{"formula": "monoclinic Sr2PbS3", "sg": "C2/c", "xc": "B3PW91", "computed VBM–CBM gap [eV]": 3.66}
{"formula": "V3Te2", "sg": "Fmmm", "xc": "rev-vdW-DF2", "remark": "doubtful: it relaxed to a cell whose proportions differ from the given one's by over 8%", "volume [Å3/atom]": 19.2}
{"formula": "Sn4BiTe5", "sg": "I4/m", "case": "(110) surface, 21.1 Å film", "xc": "r2SCAN meta-GGA", "mean distance to the closest neighbouring atom [Å]": 3.043, "slab thickness d between the centres of the outermost atoms [Å]": 19.71, "minimum atomic pair distance r_min [Å]": 2.936}
{"formula": "tetragonal Zr5Ni2Pt", "sg": "P-4m2", "xc": "SevenNet-0 (machine-learned potential)", "remark": "doubtful: the cell and its end members may not have kept one structure", "mixing enthalpy with respect to P-4m2 Zr5Pt3 and P-4m2 Zr5Ni3 [meV per atom]": -27.13}
{"formula": "BaAlSnH", "case": "thin (11-20)-oriented layer, ~11 Å thick, indexed on the ordered crystal's axes, outermost H replaced by I", "xc": "HSE06 hybrid DFT", "EA [eV]": 3.67}
{"formula": "CoCu6Al", "sg": "R-3m", "case": "(11-20) surface, 10.1 Å film", "xc": "r2SCAN meta-GGA", "remark": "doubtful", "electron work function [eV]": 4.78}
{"formula": "hexagonal MgFe2(10-10) slab", "sg": "P6_3/mmc", "case": "d_slab = 12.4 Å", "xc": "EAM (force field)", "γ_surf [J m-2]": 0.91}
{"formula": "CsCl-type caesium auride", "sg": "Pm-3m", "case": "Cu_Au defect, 1 out of 16", "xc": "HSE06 hybrid DFT", "computed width of the largest electronic gap close to EF [eV]": 0.954, "computed highest occupied to lowest unoccupied eigenvalue gap [eV]": 0.954, "measured": "undoped CsAu (CsCl type, Pm-3m): optical gap 2.6 eV (298 K)"}
{"formula": "rhombohedral MgPt2Zn2Ga2(11-20) slab", "sg": "R-3m", "case": "d_slab = 8.6 Å", "xc": "HSE06 hybrid DFT", "remark": "doubtful: it includes the strain energy of another functional's geometry", "γ_surf [J m-2]": 1.17}
{"formula": "rhombohedral RbTlBr3", "sg": "R-3", "case": "V_Tl^0 defect (site 2 of 2), calculated in a cell of 40 atoms", "xc": "r2SCAN meta-GGA", "average outward relaxation of the first-neighbor shell around the defect [Å]": -0.154, "maximum host-atom displacement Δr_max [Å]": 0.638}
{"formula": "tetragonal NiPd5Fe2", "sg": "I4/mmm", "xc": "PET-OMat-S (machine-learned potential)", "Voigt–Reuss–Hill shear modulus [GPa]": 71.21, "polycrystalline Young's modulus (Hill) [GPa]": 183.9, "highest zone-center phonon frequency of the computed cell [1/cm]": 250.3, "mixing enthalpy with respect to Pm-3m Ni3Fe and Pm-3m Pd3Fe [meV per atom]": 23.36, "VRH Poisson's ratio": 0.291, "longitudinal wave velocity of the polycrystalline aggregate [km s⁻¹]": 4.836}
{"formula": "Sn2GeSi", "sg": "I212121", "case": "P substituting for Sn (next to 2 Ge and 2 Sn), 1 in 16", "xc": "HSE06 hybrid DFT", "remark": "doubtful: it includes the strain energy of another functional's geometry", "ΔE_sub [eV]": 0.67}
{"formula": "orthorhombic Cr3Pt5", "sg": "Cmmm", "xc": "PET-OMat-S (machine-learned potential)", "K0 [GPa]": 173}
{"formula": "Ta12Os3Ru", "sg": "I4/mmm", "xc": "r2SCAN meta-GGA", "volume [Å3/atom]": 16.9}
{"formula": "FeIr3Zn2", "sg": "Cmmm", "case": "neutral Zn-on-Fe antisite, 36-atom cell, from the pure elements", "xc": "DFT (PBEsol)", "defect formation enthalpy ΔHf [eV]": -0.19}
{"formula": "monoclinic Fe2Hf3Si4(010) slab", "sg": "C2/m", "case": "d_slab = 5.8 Å", "xc": "HSE06 hybrid DFT", "computed VBM–CBM gap [eV]": 0.00}